Within r2SCAN meta-GGA, LaSc2Fe (P4/mmm) is found to have a plasma frequency of 4.21 eV, a Fermi velocity vF (rms) of 3.63 ×10⁵ m/s, a resistivity–mean free path product (ρλ) of 11.3 ×10⁻¹⁶ Ω m², a smallest intraband plasma frequency of 2.54 eV, a largest principal value of ωp of 4.83 eV and a resistivity scaling figure of merit ρλ for the best axis of 8.82 ×10⁻¹⁶ Ω m².
Gd3Pt4 (R-3) was studied in r2SCAN meta-GGA, where its plasma frequency equals 2.75 eV, its Fermi velocity vF (rms) equals 4.16 ×10⁵ m/s, its resistivity–mean free path product (ρλ) equals 29.4 ×10⁻¹⁶ Ω m², its smallest intraband plasma frequency equals 2.45 eV, its largest principal value of ωp equals 3.27 eV and its resistivity scaling figure of merit ρλ for the best axis equals 22.0 ×10⁻¹⁶ Ω m².
Within r2SCAN+rVV10, Ti3AsTe3 (P63/m) is found to have a plasma frequency of 1.46 eV, a Fermi velocity vF (rms) of 2.35 ×10⁵ m/s, a resistivity–mean free path product (ρλ) of 60.4 ×10⁻¹⁶ Ω m², a smallest intraband plasma frequency of 1.08 eV, a largest principal value of ωp of 2.03 eV and a resistivity scaling figure of merit ρλ for the best axis of 31.9 ×10⁻¹⁶ Ω m².
Within r2SCAN meta-GGA, ScHfRhCu (F-43m) is found to have a plasma frequency of 5.04 eV, a Fermi velocity vF (rms) of 5.10 ×10⁵ m/s and a resistivity–mean free path product (ρλ) of 10.3 ×10⁻¹⁶ Ω m².
NbWIr2 (P4/mmm) was studied in r2SCAN meta-GGA, where its plasma frequency equals 7.62 eV, its Fermi velocity vF (rms) equals 7.31 ×10⁵ m/s, its resistivity–mean free path product (ρλ) equals 6.57 ×10⁻¹⁶ Ω m², its smallest intraband plasma frequency equals 7.34 eV, its largest principal value of ωp equals 7.76 eV and its resistivity scaling figure of merit ρλ for the best axis equals 6.15 ×10⁻¹⁶ Ω m².
Within r2SCAN meta-GGA, Ba3Ir2Sn4 (C2/m) is found to have a plasma frequency of 2.42 eV, a Fermi velocity vF (rms) of 3.48 ×10⁵ m/s, a resistivity–mean free path product (ρλ) of 32.3 ×10⁻¹⁶ Ω m², a smallest intraband plasma frequency of 1.72 eV, a largest principal value of ωp of 2.90 eV and a resistivity scaling figure of merit ρλ for the best axis of 22.3 ×10⁻¹⁶ Ω m².
Within r2SCAN meta-GGA, TiTaMn2 (P4/mmm) is found to have a plasma frequency of 5.45 eV, a Fermi velocity vF (rms) of 5.45 ×10⁵ m/s, a resistivity–mean free path product (ρλ) of 10.0 ×10⁻¹⁶ Ω m², a smallest intraband plasma frequency of 5.41 eV, a largest principal value of ωp of 5.52 eV and a resistivity scaling figure of merit ρλ for the best axis of 9.86 ×10⁻¹⁶ Ω m².
VMn11Ga2Al2 (R-3m) was studied in r2SCAN meta-GGA, where its plasma frequency equals 3.13 eV, its Fermi velocity vF (rms) equals 3.01 ×10⁵ m/s, its resistivity–mean free path product (ρλ) equals 17.1 ×10⁻¹⁶ Ω m², its smallest intraband plasma frequency equals 2.87 eV, its largest principal value of ωp equals 3.26 eV and its resistivity scaling figure of merit ρλ for the best axis equals 15.8 ×10⁻¹⁶ Ω m².